{"compound": "rock-salt HfC", "system": "-1% axial strain in the [001] direction", "method": "DFT (PBE)", "density [g cm⁻³]": 12.61, "average nearest-neighbor distance [Å]": 2.305, "smallest first-neighbour distance of carbon [Å]": 2.305, "longest C bond length in the first coordination shell [Å]": 2.333, "average strain perpendicular to the loading direction [%]": 0.176, "experimental value": "unstrained HfC (NaCl type, Fm-3m): density = 12.67 g/cm³ (X-ray density)"}
{"compound": "rhombohedral ordered Mg0.5Zn0.5Se0.25Te0.75", "space_group": "R3m", "method": "PET-OMAD-S (machine-learned potential)", "minimum optical phonon frequency ω_min at the Γ point (imaginary modes negative) [1/cm]": 29.23}